Simulation summary

r2SCAN+SOC gives H_i^× in Zn-Sn compound ZnSn2 in Fm-3m (24-atom supercell) (remark: doubtful) a DOS near E_F (about ±0.4 eV) of 0.362 states/eV per atom.
MGGAC predicts that Au_Pd in half-Heusler ErPdSb (1 out of 8) has a DOS near E_F (about ±0.4 eV) of 1.352 states/eV per atom, a DOS spin polarization near E_F of -89.54 %, a net spin magnetic moment per cell of 23.53 Bohr magnetons and a maximum spin magnetic moment on a single atom of 2.918 Bohr magnetons.
DFT-PBEsol gives Pt_Ni^× in Co-Pt-Ni compound CoPt2Ni in Pmm2 (32-atom supercell) a DOS near E_F (about ±0.4 eV) of 1.234 states/eV per atom, a DOS spin polarization near E_F of -41.57 %, a net spin magnetic moment per cell of 25.94 Bohr magnetons and a maximum spin magnetic moment on a single atom of 1.933 Bohr magnetons.
DFT-PBEsol gives Vac_Zn^× (next to 1 Pt and 2 Zn) in Y-Pt-Zn compound Y2PtZn3 in Pmm2 (24-atom supercell) a DOS near E_F (about ±0.4 eV) of 0.668 states/eV per atom.
DFT-r2SCAN predicts that Hf_Sc (14-fold site) in Sc-Ru-In-Ga compound Sc4RuInGa2 in R-3m (1 out of 16) has a DOS near E_F (about ±0.4 eV) of 0.429 states/eV per atom.
BEEF-vdW predicts that O substituting for N (next to 1 Ti and 5 Zr) in Zr3TiN4 in I4/mmm (1 in 16) has a DOS near E_F (about ±0.4 eV) of 0.426 states/eV per atom.
optB88-vdW gives ordered PdBiTe0.5Se0.5 in P21 a DOS near E_F (about ±0.4 eV) of 0.436 states/eV per atom and an energy of mixing ΔE_mix (reference states: PdBiSe and PdBiTe, both in space group P213) of 9.698 meV/atom.
DFT-PBEsol gives O substituting for N in Ti4GaN2 in Cmcm (12.5% O) a DOS near E_F (about ±0.4 eV) of 0.479 states/eV per atom.